PBEsol predicts that PtAu (P-6m2) has a lattice constant a of 2.779 Å and a lattice constant c of 4.784 Å.

PET-OMAD-S (machine-learned potential) gives the neutral V_Al defect (site 2 of 2) in C14 zirconium dialuminide (No. 194) (36-atom cell, Al-rich) a defect formation energy of 1.84 eV.